crystal; symmetry; case; theory; remark; result
tetragonal germanium(IV) oxide; -; V(O)–N(O) complex, charge 0, spin 1/2, about C2v symmetry, nucleus: Ge with 5 O at 1.83 to 1.87 Å, with the most spin; HSE06; "this charge is never the stable one; the sign means little, as η is near 1"; "⁷³Ge NQCC (eQV_zz/h) 18.4 MHz; quadrupolar asymmetry parameter ηQ 0.98"
gas-phase dissociative electron attachment e⁻ + Ti(C5Me5)H3 → Ti(C5Me5)H2⁻ + H; -; -; ωB97M-V//ωB97X-D3(BJ); not checked against measurements; thermodynamic energy threshold E_thr at 0 K 1.55 eV
the aqueous conversion of [VO(C6H5O7)(OH)(H2O)]⁻ (distorted octahedral, singlet, ligand bound by 1 alcohol O and 2 carboxyl O, protonated at carboxyl O) to [VO2(C6H6O7)(H2O)]⁻ (trigonal bipyramidal, singlet, ligand bound by 1 alcohol O and 1 carboxyl O, protonated at carboxyl O ×2); -; "balanced by liquid water; ligand, in any protonation state: citrate"; LC-ωPBE-D3(BJ)/SMD//B3LYP-D4 with no outer waters; not checked against measurements; ΔG° at 25 °C -6.0 kJ mol⁻¹
4H-carborundum; -; Ir(Si), 4H polytype, charge -2, spin 3/2, on the hexagonal site of Si, about C3v symmetry, nucleus: C with 3 Si at 1.82 to 1.83 Å and 1 Ir at 2.06 Å, 2.06 Å from the atom with the most spin, mean of 3 alike; HSE06; -; "isotropic HFCC for ¹³C -0.62 MHz; anisotropic ¹³C HFC A_aniso (A∥ = A_iso + 2A_aniso) 2.93 MHz; atomic spin population (Voronoi partitioning) 0.172 electrons; net s-electron spin within the atom's projector augmented-wave sphere 0.002 electrons; atomic p spin population ρp (PAW sphere) 0.063 electrons"
α-cristobalite SiO2(101) with a single-silanol density of 4.9 nm⁻²; -; "band of the antisymmetric Si-C stretch of CH3 bonded to Si (mixed with the motion of the slab's own bonds; rock of CH3 bonded to Si; 2 modes per cell) at the reacting site before the step O-SiMe3* + MoO2Cl2 → O-MoO2Cl* + SiMe3Cl (earlier: SiMe3(NMe2) binds at O-H and loses NMe2 as HNMe2), simulation cell of 1.6 nm²"; PBEsol; "not checked against measurements; less sure, as it couples to atoms that were held"; surface-normal component of the infrared intensity per cell 0.1 km/mol
wurtzite ZnS with 50% Cd on the cation sublattice; -; σ = 0, single SQS configuration, Zn24Cd24S48; HSE06 on r2SCAN+rVV10 geometries; this method missed its lab check; calculated VBM–CBM gap (counting any defect levels) 2.69 eV
zircon (ZrSiO4); -; Ce(Zr); r2SCAN with HSE06 band edges; "may be too deep; such peaks were too low in GaN; not checked against measurements"; peak emission energy Eem for hole capture at charge -1 (if radiative) 3.22 eV
amorphous oxide of Ga and Zn in the atomic ratio 2:1; -; "Ga atom (neighbours O at 1.83, 1.83, 1.85 and 1.88 Å; nearest metal Ga at 2.88 Å; 1.93 Å from the defect) at an O vacancy (charge +2; the missing O was bonded to 2 Ga and 1 Zn; nearest metals Ga at 1.9 Å, Ga at 2.2 Å, Zn at 2.5 Å, Ga at 3.4 Å and Ga at 3.5 Å)"; HSE06 on r2SCAN geometries; "such values missed their lab check; a learned potential made the glass; the sign means little, as η is near 1"; "C_Q(⁷¹Ga) -24.1 MHz; ηQ 0.88"
a-Al2O3-coated a-SiO2; -; "Si atom (bonded to 4 O at 1.59 to 1.64 Å; bonded to the added O; 1.8 Å into the amorphous SiO2 from the interface) at interstitial O (charge 0; 0.4 Å into the amorphous SiO2 from the interface) in a stack"; r2SCAN ΔSCF on HSE06 geometries; "atoms' shifts narrowly missed their lab check; one small model of the interface; includes a wider rearrangement of the stack; atoms move off their sites; a lower structure may be missing; the frozen core made Si's shifts 12% too large in test molecules"; Si 2p BE shift vs. the same atom without the defect 0.32 eV
wurtzite AlN; P63mc; Zn on Al's site next to a vacancy of Al, charge -1, spin 3/2, about Cs symmetry, nucleus: Al with 4 N at 1.86 to 1.89 Å, 5.02 Å from the atom with the most spin, mean of 2 alike; DD-PBE0 on HSE06 geometries; -; "²⁷Al nuclear quadrupole coupling constant (NQCC) -2.77 MHz; atomic spin population (Voronoi partitioning) -0.001 electrons"
ordered Hf0.5Zr0.5O2; Pc; Ti(Hf)–Mg(Hf) complex, polar orthorhombic phase, Hf and Zr in alternate (001) planes, charge -1, spin 1/2, about C1 symmetry, nucleus: O with 1 Mg at 2.10 Å, 1 Hf at 2.28 Å and 1 Zr at 2.29 Å, with the most spin; DD-PBE0 on HSE06 geometries; this charge is never the stable one; "¹⁷O isotropic hyperfine coupling constant -44.1 MHz; anisotropic ¹⁷O hyperfine coupling constant b (A∥ = a + 2b) -126 MHz; ¹⁷O quadrupole coupling constant -14.5 MHz; atomic spin population (Voronoi partitioning) 0.852 electrons"
amorphous oxide of In and Ga in the atomic ratio 2:1; -; quenched structure 7, no defects; HSE06 ΔSCF on r2SCAN geometries; "such values missed their lab check; a learned potential made the glass"; "shift in the average binding-energy separation (O 1s minus In 3d) with respect to crystalline In2O3 -0.02 eV; shift in mean XPS binding energy difference (O 1s − Ga 2p), referenced to crystalline β-phase Ga2O3 -0.49 eV"
Si32C16O48H32 supercell representing OSG (SiCOH) with one CH2 bridge per three oxygen bridges; -; reaction Si-C + HBr → Si-Br + H-C of one molecule with one Si-C bond, one typical bond, r = 1.85 Å, θ(Si–C–X) = 110°/110°/111°, nearest neighbors of attacked Si: 2 O and 2 C, of leaving C: 2 H and 2 Si; r2SCAN+rVV10; "barely checked against measurements; the glass is a bond-switching model; probably about 0.2 eV too low, to judge by coupled cluster on molecules"; "saddle-point energy (isolated molecule + pristine glass taken as zero) 1.36 eV; reaction barrier measured from the molecule's most stable state beside the bond 1.91 eV"
(10-10)-oriented β-Si3N4 with 4.5 NH2 and 4.5 NH surface species per nm²; -; band of the antisymmetric N-H stretch of hydrogen-bonded NH2 bonded to Si (one mode per cell) at the reacting site after the step N-H* + HfCl4 → N-HfCl3* + HCl, simulation cell of 1.3 nm²; PBEsol; "such values missed their lab check in r2SCAN+rVV10; the product may have lower forms"; band position (harmonic approximation) 3435 1/cm
amorphous In-Zn oxide (In:Zn = 1:2); -; "O atom (bonded to 1 In and 3 Zn; 3.18 Å from the defect) at interstitial H (charge -1; as H on metal; nearest metals In at 1.9 Å, In at 2.0 Å, Zn at 2.8 Å, In at 2.9 Å and Zn at 3.1 Å)"; r2SCAN; "such values missed their lab check; a learned potential made the glass; usually not the lowest form at this charge"; "¹⁷O QCC (C_Q) 1.86 MHz; ηQ 0.37"
surface obtained by adding 8.4 O atoms per nm² to the bare (100) face of TiN; -; recoil ejection of TiO from the surface, one trajectory at a recoil energy of 13.85 eV, collective outward-normal kick to TiO including bridging ligands, 5 Ti-N and 1 O-Ti surface bonds, Ti 1.80 Å below the highest atom, 0.71 nm² cell, 0 K; r2SCAN molecular dynamics; -; "normal component of the TiO kinetic energy after 8.37 fs 12.25 eV; normal component of the TiO kinetic energy after 17.6 fs 9.11 eV; normal component of the TiO kinetic energy after 28.06 fs 6.53 eV; normal component of the TiO kinetic energy after 39.82 fs 5.00 eV; normal component of the TiO kinetic energy after 52.42 fs 4.06 eV; normal component of the TiO kinetic energy after 67.57 fs 3.46 eV"